Calculated properties

Calculations on Y3ScIn12 (P4/mmm) with r2SCAN yield an yttrium 4d occupation number per atom of 2.4, an Y 4d-band center vs. EF (occupied states) of -2.23 eV, a scandium 3d occupation number per atom of 2.0, a Sc 3d-band center vs. EF (occupied states) of -1.69 eV, an indium 5s occupation number per atom of 1.1 and an In 5s-band center vs. EF (occupied states) of -5.57 eV. With r2SCAN, we obtain for TcZr2 (No. 63) an atomic volume of 19.6 Å³/atom. With r2SCAN, we obtain for C2NO3Zr6 (No. 12) a density of states at the Fermi level of 0.31 per eV per atom. With r2SCAN, we obtain for Ca3Ge2N2 (P21/m) a ΔHf of -0.89 eV/atom.